At the DFT-LDA level, PdCo3Ni3AgIn4 (space group Pm) (remark: doubtful: it includes the strain energy of another functional's geometry) shows an energy of mixing from PdNi6AgIn4 and PdCo6AgIn4 in the Pmm2 structure of 11.45 meV/atom.